Relaxed structures from a DFT study of Zr substituting for Ni at the Σ5 (310)[001] symmetric tilt grain boundary in CsCl-type NiAl; one Zr atom per 0.52 nm² of boundary, pulled along its normal at 0 K with the lateral lattice held, 112-site bicrystal 5.7 Å across at its narrowest with boundaries 13 Å apart

They can include metastable forms, forms that only their symmetry keeps from distorting, and reference structures, such as a clean host or a free molecule. Many lattices were held, and may come from another functional. Learned potentials proposed many of the starting structures, and made any amorphous part.

A periodic cell (56 Al, 54 Ni and 2 Zr atoms), relaxed in r2SCAN with the lattice held, which leaves a tensile stress of 14.3 GPa along z:
112
Lattice="5.7241 0 0 2.862 9.0506 0 0 0 32.399" pbc="T T T"
Al 7.112 7.362 0.247
Al 4.338 7.373 0.25
Al 1.466 2.339 2.071
Al 4.247 2.336 2.073
Ni 2.859 6.918 2.279
Ni 5.723 6.857 2.285
Al 4.301 8.634 3.211
Al 7.141 8.634 3.214
Ni 2.859 3.982 3.425
Ni 5.72 3.978 3.403
Ni 2.858 1.408 4.122
Ni 5.721 1.406 4.11
Al 4.288 5.89 4.144
Al 7.155 5.889 4.144
Ni 2.86 7.764 5.128
Ni 5.721 7.753 5.14
Al 1.423 3.203 5.239
Al 4.295 3.203 5.239
Al 1.429 0.544 6.096
Al 4.291 0.544 6.096
Ni 2.86 5.046 6.17
Ni 5.722 5.05 6.185
Al 4.287 6.916 7.06
Al 7.157 6.916 7.061
Ni 2.86 2.341 7.151
Ni 5.722 2.346 7.169
Ni 2.86 8.765 8.024
Al 1.433 4.196 8.13
Al 4.287 4.196 8.131
Ni 5.723 8.762 8.053
Ni 2.861 6.107 8.998
Ni 5.722 6.092 8.96
Al 1.425 1.518 9.103
Al 4.295 1.518 9.103
Al 4.3 7.927 10.002
Al 7.145 7.927 10.001
Ni 2.86 3.307 10.141
Ni 5.722 3.308 10.123
Al 4.305 5.237 10.891
Al 7.139 5.237 10.892
Ni 2.861 0.69 11.035
Ni 5.723 0.7 11.105
Ni 2.861 7.062 11.856
Ni 5.723 7.079 11.983
Al 1.431 2.505 12.229
Al 4.291 2.505 12.229
Ni 2.861 4.477 12.683
Ni 5.722 4.476 12.726
Al 4.284 8.839 12.981
Al 7.163 8.838 12.982
Al 4.234 6.134 13.921
Al 7.212 6.133 13.92
Ni 5.722 1.454 14.169
Ni 2.862 1.281 14.431
Zr 5.728 8.01 15.694
Ni 2.853 7.122 15.985
Al 1.39 1.696 16.443
Al 4.34 1.694 16.442
Al 4.256 6.721 18.267
Al 7.199 6.718 18.268
Ni 2.866 2.141 18.473
Ni 5.728 2.203 18.481
Al 1.424 0.424 19.405
Al 4.309 0.424 19.406
Ni 2.866 5.076 19.62
Ni 5.727 5.08 19.598
Al 1.438 3.169 20.339
Al 4.294 3.168 20.34
Ni 2.867 7.651 20.318
Ni 5.728 7.653 20.304
Ni 2.865 1.294 21.321
Ni 5.728 1.304 21.333
Al 4.301 5.856 21.434
Al 7.154 5.855 21.433
Al 4.297 8.515 22.291
Al 7.158 8.515 22.291
Ni 2.866 4.012 22.364
Ni 5.727 4.008 22.38
Al 1.438 2.142 23.254
Al 4.293 2.142 23.255
Ni 2.865 6.717 23.346
Ni 5.727 6.712 23.364
Ni 2.865 0.293 24.219
Ni 5.727 0.296 24.248
Al 4.292 4.862 24.325
Al 7.163 4.862 24.325
Ni 2.865 2.951 25.192
Ni 5.727 2.966 25.154
Al 4.3 7.54 25.297
Al 7.154 7.54 25.298
Al 1.426 1.131 26.197
Al 4.304 1.131 26.196
Ni 5.728 5.749 26.317
Ni 2.866 5.751 26.336
Al 1.42 3.821 27.086
Al 4.311 3.82 27.086
Ni 2.865 8.367 27.229
Ni 5.727 8.357 27.299
Ni 2.865 1.994 28.051
Ni 5.727 1.978 28.178
Al 4.295 6.553 28.424
Al 7.159 6.552 28.424
Ni 2.866 4.581 28.877
Ni 5.726 4.581 28.92
Al 1.443 0.218 29.178
Al 4.288 0.218 29.177
Al 1.489 2.928 30.115
Al 4.235 2.921 30.116
Ni 5.729 7.605 30.368
Ni 2.864 7.782 30.637
Zr 5.73 1.051 31.892
Ni 2.827 1.936 32.184

A periodic cell (56 Al, 54 Ni and 2 Zr atoms), relaxed in r2SCAN with the lattice held, which leaves a tensile stress of 18.5 GPa along z:
112
Lattice="5.7241 0 0 2.862 9.0506 0 0 0 30.2434" pbc="T T T"
Al 4.308 5.448 -0.002
Al 7.135 5.447 0
Al 1.463 2.414 1.548
Al 4.257 2.414 1.548
Ni 2.86 6.917 1.531
Ni 5.721 6.96 1.59
Ni 5.722 4.357 2.28
Ni 2.86 4.305 2.464
Al 4.311 8.793 2.639
Al 7.131 8.792 2.637
Ni 5.721 1.609 3.481
Al 4.298 6.143 3.519
Al 7.145 6.143 3.518
Ni 2.859 1.655 3.649
Al 1.409 3.504 4.456
Al 4.31 3.504 4.456
Ni 5.722 7.973 4.62
Ni 2.86 7.954 4.673
Ni 2.86 5.32 5.504
Ni 5.722 5.334 5.548
Al 1.416 0.812 5.555
Al 4.304 0.811 5.555
Ni 2.859 2.698 6.448
Ni 5.721 2.714 6.489
Al 4.292 7.171 6.616
Al 7.154 7.17 6.616
Ni 5.723 9.046 7.549
Ni 5.722 0.002 7.562
Al 1.438 4.524 7.554
Al 4.282 4.524 7.554
Al 1.429 1.878 8.494
Al 4.29 1.878 8.494
Ni 5.722 6.335 8.622
Ni 2.86 6.349 8.659
Ni 2.86 3.728 9.604
Ni 5.722 3.715 9.561
Al 4.304 8.236 9.555
Al 7.14 8.236 9.555
Ni 2.861 1.093 10.436
Ni 5.722 1.074 10.489
Al 4.31 5.545 10.654
Al 7.134 5.545 10.653
Ni 2.861 7.395 11.463
Al 1.422 2.906 11.59
Al 4.3 2.906 11.59
Ni 5.723 7.439 11.626
Al 1.41 0.257 12.472
Al 4.313 0.257 12.474
Ni 2.86 4.745 12.642
Ni 5.722 4.69 12.829
Ni 5.724 2.091 13.521
Ni 2.861 2.134 13.581
Al 4.258 6.635 13.562
Al 7.187 6.635 13.561
Al 1.412 3.597 15.119
Al 4.31 3.598 15.12
Ni 2.858 8.079 15.113
Zr 5.722 8.954 15.117
Ni 2.861 2.132 16.653
Ni 5.723 2.089 16.714
Al 4.258 6.636 16.67
Al 7.188 6.635 16.67
Ni 5.724 4.691 17.405
Ni 2.861 4.744 17.588
Al 1.41 0.257 17.762
Al 4.314 0.256 17.761
Al 1.423 2.906 18.643
Al 4.3 2.906 18.643
Ni 5.723 7.439 18.602
Ni 2.862 7.394 18.771
Al 4.311 5.546 19.58
Al 7.134 5.546 19.579
Ni 5.723 1.075 19.745
Ni 2.862 1.095 19.798
Ni 2.861 3.729 20.629
Ni 5.723 3.716 20.672
Al 4.305 8.237 20.679
Al 7.141 8.237 20.678
Ni 2.861 6.35 21.571
Ni 5.723 6.334 21.613
Al 1.429 1.879 21.741
Al 4.292 1.878 21.74
Ni 5.723 0.003 22.673
Al 1.439 4.525 22.68
Al 4.282 4.525 22.679
Ni 5.724 9.046 22.686
Al 4.292 7.171 23.618
Al 7.155 7.17 23.618
Ni 5.722 2.715 23.747
Ni 2.86 2.699 23.786
Al 1.417 0.812 24.679
Al 4.304 0.813 24.68
Ni 2.861 5.321 24.731
Ni 5.723 5.334 24.686
Ni 2.861 7.955 25.561
Ni 5.722 7.974 25.613
Al 1.41 3.504 25.779
Al 4.311 3.504 25.779
Ni 2.859 1.655 26.588
Al 4.299 6.144 26.716
Al 7.145 6.143 26.716
Ni 5.721 1.609 26.753
Al 4.311 8.792 27.595
Al 7.131 8.792 27.598
Ni 2.86 4.305 27.77
Ni 5.722 4.358 27.955
Ni 5.721 6.959 28.647
Al 1.463 2.414 28.687
Al 4.257 2.414 28.686
Ni 2.859 6.915 28.706
Zr 5.724 0.095 30.239
Ni 2.863 0.969 30.239

A periodic cell (56 Al, 54 Ni and 2 Zr atoms), relaxed in PBEsol with the lattice held, which leaves a compressive stress of 4.5 GPa along z:
112
Lattice="5.7258 0 0 2.8629 9.0533 0 0 0 26.1361" pbc="T T T"
Zr 5.722 0.553 -0.001
Ni 2.861 0.968 0
Al 4.267 5.498 -0.002
Al 7.18 5.497 -0.001
Ni 2.86 7.252 1.235
Ni 5.725 7.297 1.181
Al 1.445 2.712 1.275
Al 4.275 2.712 1.275
Ni 5.724 4.622 1.938
Ni 2.86 4.587 1.994
Al 1.519 0.012 2.147
Al 4.202 0.013 2.148
Al 4.307 6.342 2.922
Al 7.14 6.342 2.922
Ni 5.723 1.787 2.973
Ni 2.861 1.894 3.071
Al 1.411 3.676 3.83
Al 4.311 3.677 3.83
Ni 2.861 8.121 3.854
Ni 5.724 8.11 3.89
Ni 5.724 5.449 4.743
Ni 2.861 5.452 4.733
Al 1.427 0.905 4.767
Al 4.295 0.905 4.767
Ni 2.862 2.745 5.647
Ni 5.725 2.732 5.597
Al 4.291 7.237 5.654
Al 7.158 7.237 5.655
Ni 5.726 0.007 6.535
Al 4.3 4.528 6.533
Al 7.151 4.528 6.533
Ni 5.724 9.049 6.53
Al 1.434 1.819 7.411
Al 4.292 1.819 7.411
Ni 2.862 6.311 7.419
Ni 5.726 6.324 7.468
Ni 2.863 3.604 8.333
Ni 5.726 3.607 8.322
Al 4.297 8.151 8.299
Al 7.155 8.151 8.299
Ni 2.864 0.935 9.212
Ni 5.727 0.946 9.176
Al 4.314 5.38 9.235
Al 7.14 5.379 9.236
Ni 2.864 7.162 9.994
Al 1.418 2.714 10.144
Al 4.31 2.714 10.143
Ni 5.727 7.27 10.093
Al 4.206 9.044 10.919
Al 7.249 9.043 10.918
Ni 5.727 4.435 11.128
Ni 2.865 4.469 11.071
Ni 2.865 1.805 11.83
Al 4.28 6.344 11.79
Al 7.175 6.344 11.79
Ni 5.726 1.76 11.885
Al 1.458 3.559 13.067
Al 4.27 3.56 13.067
Ni 2.864 8.088 13.063
Zr 5.729 8.504 13.066
Ni 5.726 1.76 14.249
Ni 2.865 1.805 14.303
Al 4.279 6.346 14.343
Al 7.176 6.346 14.343
Ni 5.726 4.436 15.006
Ni 2.865 4.469 15.061
Al 4.206 9.044 15.215
Al 7.249 9.043 15.215
Al 1.418 2.715 15.989
Al 4.31 2.715 15.99
Ni 5.727 7.27 16.041
Ni 2.864 7.162 16.141
Ni 2.864 0.935 16.921
Al 4.313 5.38 16.898
Al 7.14 5.38 16.898
Ni 5.727 0.947 16.957
Ni 2.863 3.604 17.801
Ni 5.726 3.607 17.811
Al 4.298 8.151 17.835
Al 7.155 8.151 17.835
Al 1.433 1.819 18.722
Al 4.292 1.819 18.722
Ni 2.862 6.311 18.715
Ni 5.726 6.324 18.665
Ni 5.726 0.007 19.598
Al 4.3 4.528 19.601
Al 7.151 4.528 19.6
Ni 5.725 9.049 19.604
Ni 2.862 2.745 20.486
Ni 5.725 2.732 20.536
Al 4.291 7.237 20.479
Al 7.158 7.237 20.479
Al 1.427 0.905 21.367
Al 4.296 0.905 21.367
Ni 5.725 5.449 21.39
Ni 2.861 5.452 21.4
Ni 5.724 8.11 22.244
Al 1.411 3.677 22.303
Al 4.311 3.677 22.304
Ni 2.861 8.121 22.281
Ni 2.861 1.894 23.061
Ni 5.723 1.787 23.161
Al 4.307 6.342 23.212
Al 7.14 6.342 23.211
Al 1.519 0.012 23.987
Al 4.201 0.013 23.986
Ni 2.86 4.587 24.14
Ni 5.724 4.621 24.195
Al 1.446 2.711 24.858
Al 4.274 2.711 24.858
Ni 2.86 7.252 24.898
Ni 5.724 7.296 24.953

A periodic cell (56 Al, 54 Ni and 2 Zr atoms), relaxed in PBEsol with the lattice held, which leaves a tensile stress of 2.4 GPa along z:
112
Lattice="5.7258 0 0 2.8629 9.0533 0 0 0 26.9201" pbc="T T T"
Zr 5.719 0.461 -0.002
Ni 2.858 0.916 0.003
Al 4.266 5.447 -0.002
Al 7.173 5.446 -0.002
Ni 5.721 7.242 1.214
Al 1.446 2.647 1.31
Al 4.266 2.647 1.311
Ni 2.856 7.185 1.274
Ni 2.856 4.535 2.049
Ni 5.72 4.57 1.989
Al 4.366 9.014 2.229
Al 7.073 9.015 2.229
Al 4.304 6.301 3.016
Al 7.136 6.301 3.016
Ni 5.72 1.755 3.061
Ni 2.857 1.848 3.172
Al 1.41 3.644 3.937
Al 4.305 3.644 3.936
Ni 2.857 8.076 3.987
Ni 5.72 8.078 4.017
Al 1.419 0.883 4.91
Al 4.296 0.883 4.91
Ni 2.858 5.427 4.875
Ni 5.721 5.42 4.878
Ni 5.721 2.729 5.748
Ni 2.859 2.738 5.796
Al 4.29 7.221 5.836
Al 7.153 7.221 5.836
Ni 5.723 0.01 6.738
Al 4.298 4.53 6.728
Al 7.146 4.529 6.728
Ni 5.722 9.049 6.717
Al 1.428 1.838 7.62
Al 4.292 1.838 7.62
Ni 2.859 6.322 7.66
Ni 5.723 6.331 7.708
Al 4.299 8.177 8.545
Al 7.148 8.177 8.545
Ni 2.86 3.632 8.581
Ni 5.723 3.64 8.578
Ni 5.724 0.982 9.439
Ni 2.861 0.984 9.468
Al 4.308 5.416 9.519
Al 7.139 5.416 9.519
Ni 2.861 7.212 10.283
Al 1.415 2.759 10.44
Al 4.308 2.759 10.44
Ni 5.725 7.305 10.395
Al 1.352 0.046 11.227
Al 4.372 0.045 11.226
Ni 2.862 4.525 11.407
Ni 5.725 4.49 11.466
Al 4.272 6.414 12.145
Al 7.178 6.414 12.145
Ni 5.724 1.818 12.242
Ni 2.863 1.875 12.181
Al 1.452 3.613 13.457
Al 4.271 3.614 13.458
Ni 2.861 8.145 13.455
Zr 5.725 8.6 13.458
Ni 5.724 1.819 14.674
Ni 2.863 1.876 14.734
Al 4.272 6.415 14.77
Al 7.179 6.415 14.77
Ni 5.725 4.491 15.448
Ni 2.863 4.526 15.508
Al 1.352 0.046 15.689
Al 4.372 0.046 15.689
Al 1.415 2.76 16.475
Al 4.308 2.76 16.476
Ni 5.725 7.306 16.521
Ni 2.861 7.212 16.633
Ni 2.861 0.985 17.447
Al 4.309 5.416 17.396
Al 7.139 5.416 17.396
Ni 5.724 0.983 17.476
Ni 2.861 3.633 18.335
Ni 5.724 3.64 18.338
Al 4.299 8.178 18.37
Al 7.148 8.178 18.37
Ni 5.723 6.332 19.208
Al 1.428 1.839 19.296
Al 4.292 1.839 19.296
Ni 2.859 6.323 19.256
Ni 5.723 0.011 20.177
Al 4.298 4.531 20.188
Al 7.147 4.53 20.188
Ni 5.722 9.049 20.198
Ni 2.86 2.738 21.12
Al 4.29 7.222 21.08
Al 7.153 7.222 21.08
Ni 5.722 2.729 21.168
Al 1.42 0.882 22.005
Al 4.297 0.882 22.005
Ni 2.858 5.428 22.041
Ni 5.721 5.42 22.037
Ni 2.858 8.076 22.928
Ni 5.72 8.078 22.9
Al 1.41 3.645 22.979
Al 4.306 3.645 22.98
Ni 2.857 1.848 23.742
Ni 5.72 1.755 23.855
Al 4.304 6.301 23.901
Al 7.136 6.301 23.9
Al 4.367 9.014 24.687
Al 7.073 9.015 24.686
Ni 2.856 4.534 24.867
Ni 5.72 4.57 24.927
Al 1.447 2.645 25.605
Al 4.265 2.645 25.605
Ni 2.856 7.185 25.642
Ni 5.721 7.242 25.702

A periodic cell (56 Al, 54 Ni and 2 Zr atoms), relaxed in PBEsol with the lattice held, which leaves a tensile stress of 7.7 GPa along z:
112
Lattice="5.7258 0 0 2.8629 9.0533 0 0 0 27.7042" pbc="T T T"
Ni 2.859 0.861 -0.001
Ni 5.72 7.172 1.246
Al 1.452 2.57 1.348
Al 4.261 2.571 1.348
Ni 2.857 7.105 1.308
Ni 5.719 4.513 2.041
Ni 2.857 4.473 2.1
Al 4.353 8.948 2.315
Al 7.086 8.948 2.315
Al 4.303 6.258 3.11
Al 7.137 6.258 3.11
Ni 5.719 1.714 3.152
Ni 2.857 1.793 3.275
Al 1.412 3.608 4.038
Al 4.303 3.608 4.038
Ni 2.857 8.029 4.141
Ni 5.72 8.044 4.159
Ni 2.858 5.398 5.018
Ni 5.721 5.39 5.015
Al 1.415 0.856 5.054
Al 4.3 0.856 5.054
Ni 2.859 2.73 5.936
Ni 5.721 2.727 5.899
Al 4.29 7.203 6.022
Al 7.153 7.203 6.021
Ni 5.721 0.012 6.942
Al 4.296 4.529 6.922
Al 7.146 4.528 6.922
Ni 5.721 9.045 6.902
Al 1.427 1.855 7.822
Al 4.29 1.855 7.823
Ni 2.858 6.327 7.908
Ni 5.722 6.331 7.945
Ni 2.859 3.659 8.826
Ni 5.722 3.667 8.829
Al 4.301 8.201 8.79
Al 7.143 8.201 8.79
Ni 2.86 1.029 9.703
Ni 5.723 1.014 9.685
Al 4.305 5.45 9.806
Al 7.14 5.449 9.806
Ni 2.859 7.264 10.57
Al 1.414 2.799 10.734
Al 4.305 2.799 10.734
Ni 5.723 7.344 10.692
Al 1.363 0.109 11.529
Al 4.357 0.109 11.529
Ni 2.86 4.584 11.744
Ni 5.723 4.543 11.804
Ni 2.86 1.952 12.536
Al 4.265 6.487 12.496
Al 7.181 6.486 12.496
Ni 5.722 1.885 12.598
Al 1.447 3.669 13.848
Al 4.273 3.668 13.848
Ni 2.858 8.196 13.846
Zr 5.723 8.702 13.848
Ni 5.722 1.885 15.098
Ni 2.86 1.952 15.159
Al 4.265 6.487 15.2
Al 7.182 6.487 15.2
Ni 5.723 4.544 15.892
Ni 2.86 4.584 15.951
Al 1.364 0.109 16.167
Al 4.357 0.109 16.167
Al 1.414 2.799 16.962
Al 4.305 2.8 16.962
Ni 5.723 7.344 17.003
Ni 2.86 7.265 17.127
Al 4.305 5.45 17.89
Al 7.14 5.45 17.89
Ni 2.86 1.029 17.993
Ni 5.723 1.014 18.011
Ni 2.859 3.659 18.869
Ni 5.722 3.668 18.867
Al 4.302 8.201 18.906
Al 7.143 8.201 18.906
Ni 2.858 6.327 19.787
Ni 5.722 6.331 19.751
Al 1.427 1.855 19.873
Al 4.29 1.855 19.873
Ni 5.722 0.013 20.753
Al 4.296 4.529 20.774
Al 7.147 4.528 20.774
Ni 5.721 9.046 20.794
Al 4.29 7.203 21.674
Al 7.153 7.203 21.674
Ni 2.859 2.73 21.76
Ni 5.721 2.727 21.797
Al 1.416 0.856 22.641
Al 4.3 0.856 22.641
Ni 2.858 5.398 22.678
Ni 5.721 5.39 22.679
Ni 5.721 8.043 23.537
Ni 2.857 8.028 23.554
Al 1.412 3.608 23.657
Al 4.303 3.608 23.657
Ni 2.858 1.793 24.421
Ni 5.72 1.713 24.544
Al 4.303 6.258 24.585
Al 7.138 6.258 24.585
Al 4.353 8.948 25.38
Al 7.086 8.948 25.381
Ni 2.857 4.472 25.596
Ni 5.719 4.514 25.656
Al 1.452 2.57 26.348
Al 4.261 2.57 26.347
Ni 2.858 7.104 26.388
Ni 5.721 7.171 26.449
Zr 5.72 0.355 27.7
Al 4.27 5.388 27.7
Al 7.17 5.389 27.7

A periodic cell (56 Al, 54 Ni and 2 Zr atoms), relaxed in PBEsol with the lattice held, which leaves a tensile stress of 12.1 GPa along z:
112
Lattice="5.7258 0 0 2.8629 9.0533 0 0 0 28.4883" pbc="T T T"
Ni 2.861 0.835 -0.003
Ni 2.859 7.027 1.342
Ni 5.722 7.104 1.287
Al 1.456 2.502 1.39
Al 4.261 2.502 1.391
Ni 5.721 4.46 2.091
Ni 2.859 4.413 2.162
Al 4.34 8.883 2.402
Al 7.102 8.884 2.4
Ni 5.721 1.669 3.244
Al 4.302 6.214 3.207
Al 7.141 6.214 3.207
Ni 2.859 1.737 3.377
Al 1.415 3.568 4.145
Al 4.303 3.569 4.146
Ni 2.858 7.986 4.301
Ni 5.721 8.008 4.3
Al 1.414 0.831 5.2
Al 4.303 0.831 5.2
Ni 2.858 5.368 5.161
Ni 5.722 5.362 5.158
Ni 2.859 2.718 6.08
Ni 5.722 2.72 6.06
Al 4.29 7.183 6.206
Al 7.154 7.183 6.206
Ni 5.722 0.006 7.14
Al 4.294 4.523 7.116
Al 7.15 4.522 7.116
Ni 5.722 9.039 7.091
Al 1.428 1.862 8.025
Al 4.29 1.862 8.026
Ni 2.858 6.326 8.151
Ni 5.722 6.325 8.172
Al 4.303 8.214 9.031
Al 7.14 8.214 9.032
Ni 2.859 3.677 9.071
Ni 5.721 3.682 9.074
Ni 5.722 1.037 9.932
Ni 2.859 1.058 9.93
Al 4.303 5.477 10.086
Al 7.14 5.477 10.085
Ni 2.858 7.308 10.855
Al 1.416 2.83 11.025
Al 4.302 2.831 11.025
Ni 5.722 7.376 10.986
Al 1.377 0.162 11.831
Al 4.342 0.161 11.831
Ni 2.859 4.633 12.069
Ni 5.722 4.585 12.14
Al 4.262 6.543 12.841
Al 7.182 6.543 12.84
Ni 5.721 1.941 12.945
Ni 2.859 2.02 12.89
Al 1.44 3.707 14.237
Al 4.277 3.706 14.237
Ni 2.856 8.212 14.224
Zr 5.721 8.794 14.238
Ni 5.72 1.945 15.532
Ni 2.858 2.021 15.586
Al 4.26 6.548 15.633
Al 7.183 6.548 15.633
Ni 5.722 4.59 16.333
Ni 2.858 4.637 16.406
Al 1.377 0.165 16.646
Al 4.341 0.165 16.646
Al 1.415 2.835 17.45
Al 4.302 2.835 17.45
Ni 5.721 7.379 17.487
Ni 2.858 7.312 17.622
Al 4.303 5.48 18.389
Al 7.139 5.48 18.389
Ni 5.721 1.041 18.544
Ni 2.858 1.063 18.546
Ni 2.858 3.681 19.402
Ni 5.721 3.685 19.403
Al 4.303 8.218 19.444
Al 7.139 8.218 19.444
Ni 2.857 6.33 20.323
Ni 5.721 6.327 20.304
Al 1.427 1.865 20.451
Al 4.288 1.864 20.451
Ni 5.721 0.008 21.336
Al 4.292 4.526 21.359
Al 7.149 4.525 21.36
Ni 5.72 9.042 21.385
Al 4.289 7.186 22.269
Al 7.153 7.186 22.269
Ni 2.859 2.721 22.398
Ni 5.721 2.723 22.415
Al 1.413 0.833 23.276
Al 4.303 0.833 23.276
Ni 2.858 5.37 23.316
Ni 5.721 5.364 23.318
Ni 2.857 7.987 24.174
Ni 5.721 8.01 24.176
Al 1.414 3.57 24.331
Al 4.302 3.57 24.331
Ni 2.858 1.738 25.099
Ni 5.721 1.67 25.233
Al 4.301 6.216 25.269
Al 7.141 6.215 25.269
Al 4.34 8.884 26.074
Al 7.101 8.884 26.075
Ni 2.859 4.413 26.315
Ni 5.72 4.46 26.385
Al 1.456 2.502 27.086
Al 4.26 2.502 27.087
Ni 2.858 7.027 27.134
Ni 5.721 7.104 27.189
Zr 5.722 0.254 28.482
Al 4.276 5.34 28.481
Al 7.166 5.342 28.482

A periodic cell (56 Al, 54 Ni and 2 Zr atoms), relaxed in PBEsol with the lattice held, which leaves a tensile stress of 15.7 GPa along z:
112
Lattice="5.7258 0 0 2.8629 9.0533 0 0 0 29.2724" pbc="T T T"
Al 1.46 2.45 1.436
Al 4.261 2.449 1.436
Ni 2.861 6.967 1.387
Ni 5.723 7.045 1.351
Ni 5.722 4.415 2.144
Ni 2.861 4.362 2.237
Al 4.328 8.833 2.489
Al 7.117 8.833 2.488
Ni 5.723 1.633 3.336
Al 4.301 6.177 3.311
Al 7.145 6.177 3.31
Ni 2.861 1.69 3.482
Al 1.416 3.536 4.26
Al 4.305 3.536 4.261
Ni 5.723 7.98 4.434
Ni 2.86 7.957 4.461
Al 1.415 0.816 5.347
Al 4.306 0.816 5.347
Ni 2.86 5.346 5.307
Ni 5.724 5.345 5.306
Ni 2.861 2.711 6.232
Ni 5.724 2.72 6.232
Al 4.293 7.173 6.388
Al 7.155 7.173 6.388
Ni 5.723 0.004 7.331
Al 1.429 4.521 7.31
Al 4.291 4.522 7.31
Ni 5.724 9.042 7.286
Al 1.429 1.87 8.231
Al 4.291 1.87 8.231
Ni 2.86 6.33 8.385
Ni 5.723 6.324 8.388
Ni 2.861 3.696 9.315
Ni 5.723 3.697 9.311
Al 4.305 8.228 9.27
Al 7.141 8.228 9.27
Ni 2.861 1.086 10.163
Ni 5.724 1.059 10.183
Al 4.305 5.507 10.357
Al 7.142 5.507 10.357
Ni 2.861 7.354 11.136
Al 1.418 2.865 11.309
Al 4.304 2.866 11.309
Ni 5.723 7.413 11.276
Al 1.391 0.209 12.132
Al 4.331 0.209 12.133
Ni 2.86 4.681 12.375
Ni 5.724 4.624 12.483
Ni 2.86 2.079 13.23
Al 4.264 6.592 13.178
Al 7.184 6.592 13.178
Ni 5.723 1.996 13.274
Al 1.435 3.727 14.626
Al 4.287 3.725 14.626
Ni 2.858 8.204 14.603
Zr 5.722 8.879 14.627
Ni 5.724 2.005 15.987
Ni 2.86 2.083 16.023
Al 4.26 6.601 16.071
Al 7.186 6.601 16.071
Ni 5.724 4.634 16.774
Ni 2.86 4.688 16.878
Al 1.393 0.217 17.126
Al 4.33 0.217 17.124
Al 1.419 2.873 17.946
Al 4.302 2.874 17.945
Ni 5.724 7.418 17.971
Ni 2.86 7.359 18.118
Al 4.305 5.514 18.896
Al 7.141 5.514 18.897
Ni 2.86 1.093 19.095
Ni 5.724 1.069 19.07
Ni 2.861 3.704 19.939
Ni 5.723 3.704 19.945
Al 4.305 8.234 19.983
Al 7.141 8.235 19.983
Ni 2.86 6.338 20.867
Ni 5.723 6.329 20.867
Al 1.429 1.877 21.024
Al 4.291 1.877 21.024
Ni 5.723 0.009 21.923
Al 4.29 4.528 21.944
Al 7.156 4.528 21.945
Ni 5.723 9.046 21.968
Al 4.291 7.179 22.866
Al 7.156 7.179 22.867
Ni 2.861 2.719 23.023
Ni 5.724 2.725 23.02
Al 1.415 0.822 23.906
Al 4.306 0.821 23.907
Ni 5.723 5.352 23.945
Ni 2.861 5.352 23.952
Ni 2.859 7.962 24.798
Ni 5.723 7.989 24.817
Al 1.415 3.542 24.994
Al 4.305 3.542 24.994
Ni 2.86 1.695 25.771
Ni 5.723 1.635 25.915
Al 4.303 6.183 25.945
Al 7.143 6.183 25.945
Al 4.33 8.839 26.767
Al 7.115 8.839 26.769
Ni 2.86 4.367 27.011
Ni 5.723 4.423 27.12
Al 1.458 2.455 27.816
Al 4.263 2.456 27.815
Ni 2.861 6.97 27.867
Ni 5.723 7.052 27.911
Ni 2.863 0.845 29.249
Zr 5.725 0.17 29.263
Al 4.285 5.322 29.264
Al 7.16 5.324 29.265
